Simulation summary

Q: What does r2SCAN with HSE06's shift give for amorphous ZnGaInOx (Zn:Ga:In = 37:36:27) (remark: a learned potential made the glass)?
A: The refractive index at 633 nm is 2.014.